Calculated properties

PbTiTe3 (Amm2)
functional: GGA-PBE
computed E_gap: 0.0 eV